compound & functional & remark & result \\
\hline
single Hf adatom at a square-microfacet (A-type) step on the Cu(111) surface & transition-state theory on r²SCAN+rVV10 & this method missed its lab check on barriers; the adatom is metastable, as it's lower once it enters or rearranges the surface; the prefactor is assumed, and may be tenfold off; only a scale, as the barrier is under 3 kT & step-edge exchange rate per path for adatom descent at 25 °C 9.6e+11 s⁻¹; step-edge exchange rate per path for adatom descent at 100 °C 1e+12 s⁻¹; step-edge exchange rate per path for adatom descent at 250 °C 1.1e+12 s⁻¹; step-edge exchange rate per path for adatom descent at 400 °C 1.2e+12 s⁻¹ \\
lone Mo adatom on stepped Ag(111) at the B step (triangular microfacet) & transition-state theory on PBEsol with r²SCAN+rVV10's prefactor & the same calculation in r2SCAN+rVV10 missed its lab check on barriers; the adatom is metastable, as it's lower once it enters or rearranges the surface; the prefactor is assumed, and may be tenfold off; only a scale, as the barrier is under 3 kT & step-edge exchange rate per path for adatom descent at 100 °C 9.9e+10 s⁻¹; step-edge exchange rate per path for adatom descent at 250 °C 2e+11 s⁻¹; step-edge exchange rate per path for adatom descent at 400 °C 2.9e+11 s⁻¹ \\
a single Au adatom at an A step (with a square microfacet) of Mg(0001) & transition-state theory on RPBE with r²SCAN+rVV10's prefactor & the same calculation in r2SCAN+rVV10 missed its lab check on barriers; the adatom is metastable, as it's lower once it enters or rearranges the surface; the prefactor is assumed, and may be tenfold off; only a scale, as the barrier is under 3 kT & step-edge exchange rate per path for adatom descent at 25 °C 2e+11 s⁻¹; step-edge exchange rate per path for adatom descent at 100 °C 2.7e+11 s⁻¹; step-edge exchange rate per path for adatom descent at 250 °C 3.8e+11 s⁻¹; step-edge exchange rate per path for adatom descent at 400 °C 4.5e+11 s⁻¹ \\
a single Sb adatom at an A step (with a square microfacet) of Pd(111) & transition-state theory on RPBE with PBEsol's prefactor & the same calculation in r2SCAN+rVV10 missed its lab check on barriers; the slab's magnetism may be an artefact; the prefactor is assumed, and may be tenfold off & step-edge exchange rate per path for adatom descent at 25 °C 5.3e+10 s⁻¹ \\
single Ti adatom at a square-microfacet (A-type) step on the Co(0001) surface & transition-state theory on RPBE & the same calculation in r2SCAN+rVV10 missed its lab check on barriers; the prefactor is assumed, and may be tenfold off & step-edge exchange rate per path for adatom descent at 25 °C 1.2e+07 s⁻¹; step-edge exchange rate per path for adatom descent at 100 °C 1.4e+08 s⁻¹; step-edge exchange rate per path for adatom descent at 250 °C 2.4e+09 s⁻¹; step-edge exchange rate per path for adatom descent at 400 °C 1.1e+10 s⁻¹ \\
lone Re adatom at a B-type step edge on the Re(0001) surface & transition-state theory on r²SCAN+rVV10 & this method missed its lab check on barriers; the prefactor is assumed, and may be tenfold off & step-edge exchange rate per path for adatom descent at 25 °C 0.066 s⁻¹; step-edge exchange rate per path for adatom descent at 100 °C 35 s⁻¹; step-edge exchange rate per path for adatom descent at 250 °C 45000 s⁻¹; step-edge exchange rate per path for adatom descent at 400 °C 2.4e+06 s⁻¹ \\
single Hf adatom at a close-packed step of Mo(110) & transition-state theory on r²SCAN+rVV10 & this method missed its lab check on barriers; the program warned about an electronic state; the slab's magnetism may be an artefact; the prefactor is assumed, and may be tenfold off & step-edge exchange rate per path for adatom descent at 25 °C 5.4e-05 s⁻¹; step-edge exchange rate per path for adatom descent at 100 °C 0.10 s⁻¹; step-edge exchange rate per path for adatom descent at 250 °C 590 s⁻¹; step-edge exchange rate per path for adatom descent at 400 °C 70000 s⁻¹ \\
single Fe adatom at a close-packed step of V(110) & transition-state theory on PBEsol & the same calculation in r2SCAN+rVV10 missed its lab check on barriers; the adatom is metastable, as it's lower once it enters or rearranges the surface; functionals disagree on its spin; the prefactor is assumed, and may be tenfold off & step-edge exchange rate per path for adatom descent at 25 °C 3.9e+09 s⁻¹; step-edge exchange rate per path for adatom descent at 100 °C 1.5e+10 s⁻¹; step-edge exchange rate per path for adatom descent at 250 °C 7.2e+10 s⁻¹; step-edge exchange rate per path for adatom descent at 400 °C 1.7e+11 s⁻¹ \\
single Rh adatom at a square-microfacet (A-type) step on the Pt(111) surface & transition-state theory on r²SCAN+rVV10 with PBEsol's prefactor & this method missed its lab check on barriers; functionals disagree on its spin; the slab's magnetism may be an artefact; the prefactor is assumed, and may be tenfold off & step-edge exchange rate per path for adatom descent at 25 °C 1e+08 s⁻¹; step-edge exchange rate per path for adatom descent at 100 °C 7.6e+08 s⁻¹; step-edge exchange rate per path for adatom descent at 250 °C 7.7e+09 s⁻¹; step-edge exchange rate per path for adatom descent at 400 °C 2.8e+10 s⁻¹ \\
single Zn adatom at an A-type step on Zn(0001) & transition-state theory on r²SCAN+rVV10 & this method missed its lab check on barriers; the prefactor is assumed, and may be tenfold off & step-edge exchange rate per path for adatom descent at 25 °C 5.6e+09 s⁻¹; step-edge exchange rate per path for adatom descent at 100 °C 1.5e+10 s⁻¹ \\
a single Zr adatom at a close-packed step of W(110) & transition-state theory on r²SCAN+rVV10 & this method missed its lab check on barriers; the slab's magnetism may be an artefact; the prefactor is assumed, and may be tenfold off & step-edge exchange rate per path for adatom descent at 25 °C 6.4e-19 s⁻¹; step-edge exchange rate per path for adatom descent at 100 °C 8.6e-13 s⁻¹; step-edge exchange rate per path for adatom descent at 250 °C 8.2e-06 s⁻¹; step-edge exchange rate per path for adatom descent at 400 °C 0.061 s⁻¹ \\
single Cr adatom at a square-microfacet (A-type) step on the Ni(111) surface & transition-state theory on r²SCAN+rVV10 with RPBE's prefactor & this method missed its lab check on barriers; the prefactor is assumed, and may be tenfold off & step-edge exchange rate per path for adatom descent at 25 °C 0.47 s⁻¹; step-edge exchange rate per path for adatom descent at 100 °C 150 s⁻¹; step-edge exchange rate per path for adatom descent at 250 °C 110000 s⁻¹; step-edge exchange rate per path for adatom descent at 400 °C 4.3e+06 s⁻¹ \\